Formula & Space group & Case & Theory & Remark & c lattice constant [Å] & Mass per unit volume [g cm⁻³] & ⟨d$_{NN}$⟩ [Å] & Shortest Li–X distance (X in the first shell) [Å] & First-shell Li bond distance (max.) [Å] & Strain perpendicular to the (11-20) plane [%] \\
\hline
FeLa$_{2}$LiO$_{6}$ & No. 148 & (11-20) in-plane biaxial strain of -3% & HSE06 & not the ground state & 12.66 & 6.737 & 1.957 & 1.954 & 2.026 & 2.268 \\